First-principles data

| compound | symmetry | system | theory | remark | result |
|---|---|---|---|---|---|
| IrB3 | P63/mmc | neutral B vacancy (4-fold site), 32-atom cell | r²SCAN+D3(BJ)+SOC | - | DOS within ~0.4 eV of E_F 0.397 states/eV per atom |
| Ca1 Cu2 Ge2 Sc1 | P-3m1, #164 | - | MS2 | - | DOS within ~0.4 eV of E_F 0.360 states/eV per atom |
| Bi1 La4 Sb3 | I4/mmm, #139 | - | DFT-PBEsol | - | DOS within ~0.4 eV of E_F 0.212 states/eV per atom |
| Bi1 Sb1 Sc2 Ti2 | I4mm, #107 | - | DFT-HSE06 | - | DOS within ~0.4 eV of E_F 0.842 states/eV per atom |
| Mn2AlSi | P4/mmm | Ga substituting for Si, 1 in 8 | DFT-r2SCAN | - | DOS within ~0.4 eV of E_F 0.741 states/eV per atom; spin polarisation of the electronic states near the Fermi level -74.63 %; net magnetic moment of the simulation cell (spin only) 22.97 μ_B; maximum local spin moment 1.654 μ_B |
| Ca3 N3 W1 | P63/m, #176 | C-for-N substitution (C_N), 1 in every 12 substituted | DFT-HSE06 | - | DOS within ~0.4 eV of E_F 0.196 states/eV per atom |
| Mo4 W3 | I4/mmm, #139 | - | SCAN | - | DOS within ~0.4 eV of E_F 0.519 states/eV per atom |
| Au1 In1 Sb1 | P3m1, #156 | - | HSEsol | - | DOS within ~0.4 eV of E_F 0.447 states/eV per atom |
| Mo1 Ti3 | Fm-3m, #225 | - | DFT-PBEsol | - | DOS within ~0.4 eV of E_F 1.649 states/eV per atom; spin polarisation of the electronic states near the Fermi level 5.89 %; maximum local spin moment 0.747 μ_B |
| Sn6CGe5 | P1 | Bi substituting for Sn (site 6 of 6), 1 in 12 | DFT (LDA) | - | DOS within ~0.4 eV of E_F 0.213 states/eV per atom |
| ordered Sn0.0625Si0.9375 | P3m1, #156 | neutral Si self-interstitial (Si_i), supercell size: 64 atoms | HSE03 | doubtful: a label or description may not fit the structure that was computed | DOS within ~0.4 eV of E_F 0.070 states/eV per atom |
| La2BiO2 | I4/mmm | V substituting for La, 1 in 10 | r²SCAN+rVV10 | - | DOS within ~0.4 eV of E_F 0.187 states/eV per atom; spin polarisation of the electronic states near the Fermi level 13.19 %; net magnetic moment of the simulation cell (spin only) 2.025 μ_B; maximum local spin moment 1.596 μ_B |
| Zr3Ir2NiZn2Ga | Cm | neutral Ni-on-Zn antisite, 27-atom cell | OFR2 | - | DOS within ~0.4 eV of E_F 0.686 states/eV per atom |
| Hf1 O9 Sr3 V2 | P-3m1, #164 | - | DFT-PBEsol | - | DOS within ~0.4 eV of E_F 0.267 states/eV per atom; spin polarisation of the electronic states near the Fermi level 35.00 %; maximum local spin moment 0.665 μ_B |
| A15 Nb3Pt | Pm-3n, #223 | Ca-for-Pt substitution (Ca_Pt), 1 in every 8 substituted | DFT-r2SCAN | - | DOS within ~0.4 eV of E_F 0.992 states/eV per atom |
| Fe1 Ir3 | Pm-3m, #221 | Sb-for-Fe substitution (Sb_Fe), 1 in every 8 substituted | DFT (LDA) | doubtful | DOS within ~0.4 eV of E_F 1.201 states/eV per atom; spin polarisation of the electronic states near the Fermi level 12.26 %; net magnetic moment of the simulation cell (spin only) 10.84 μ_B; maximum local spin moment 2.290 μ_B |
| Co1 Ir1 Ta4 | P4/mcc, #124 | neutral Co-on-Ir antisite (Co_Ir), supercell size: 24 atoms | r²SCAN+rVV10 | - | DOS within ~0.4 eV of E_F 0.842 states/eV per atom |
| Al1 Pd3 Sc2 | P-3m1, #164 | In-for-Al substitution (In_Al), 1 in every 8 substituted | DFT-PBEsol | - | DOS within ~0.4 eV of E_F 0.564 states/eV per atom |
| Hf3 N7 Nb2 Zr2 | R3m, #160 | - | SG4 | - | DOS within ~0.4 eV of E_F 0.340 states/eV per atom |
| Ga1 Ir4 Y4 | C2/m, #12 | neutral Ga-on-Ir antisite (Ga_Ir) (9-fold site), supercell size: 27 atoms | DFT-HSE06 | - | DOS within ~0.4 eV of E_F 0.487 states/eV per atom |
| B2 Fe1 Ni3 | C2, #5 | - | DFT-HSE06 | - | DOS within ~0.4 eV of E_F 0.298 states/eV per atom; spin polarisation of the electronic states near the Fermi level -24.62 %; maximum local spin moment 2.920 μ_B |
| TiNbPdZn | P4mm | - | DFT-r2SCAN | - | DOS within ~0.4 eV of E_F 0.741 states/eV per atom |
| Ge3 O1 Zr5 | P63/mcm, #193 | neutral Zr monovacancy (V_Zr) (8-fold site), supercell size: 36 atoms | DFT-HSE06 | - | DOS within ~0.4 eV of E_F 0.386 states/eV per atom |
| Co2 Ni3 Pd3 | Cm, #8 | - | r²SCAN+rVV10 | - | DOS within ~0.4 eV of E_F 1.003 states/eV per atom; spin polarisation of the electronic states near the Fermi level -71.85 %; maximum local spin moment 2.117 μ_B |
| Ir1 La2 Sn8 | Cmmm, #65 | - | optB88-vdW | - | DOS within ~0.4 eV of E_F 0.450 states/eV per atom |
| MgHf2C | R3m | Si substituting for C, 1 in 7 | MS0 | - | DOS within ~0.4 eV of E_F 0.589 states/eV per atom |
| ordered Zr0.625Ti0.375N | P2/m, #10 | neutral Ti monovacancy (V_Ti) (site 1 of 3), supercell size: 32 atoms | r²SCAN+SOC | - | DOS within ~0.4 eV of E_F 0.311 states/eV per atom |
| Ga2 Pd1 Y1 | Cmcm, #63 | neutral Pd-on-Y antisite (Pd_Y), supercell size: 32 atoms | r²SCAN+D3(BJ)+SOC | - | DOS within ~0.4 eV of E_F 0.414 states/eV per atom |
| Al5 In3 N6 P2 | P3m1, #156 | neutral Al monovacancy (V_Al) (site 1 of 5), supercell size: 64 atoms | DFT-PBEsol | - | DOS within ~0.4 eV of E_F 0.143 states/eV per atom |
| Cu6 Sc1 Si2 | P4/mmm, #123 | - | SOGGA | - | DOS within ~0.4 eV of E_F 0.347 states/eV per atom |
| Cu2 In2 Sb1 | C2/m, #12 | - | HISS | - | DOS within ~0.4 eV of E_F 0.304 states/eV per atom |
| TiFe4Au | F-43m | Mn substituting for Ti, 1 in 4 | DFT-PBEsol | doubtful | DOS within ~0.4 eV of E_F 1.048 states/eV per atom; spin polarisation of the electronic states near the Fermi level -14.67 %; net magnetic moment of the simulation cell (spin only) 29.77 μ_B; maximum local spin moment 2.885 μ_B |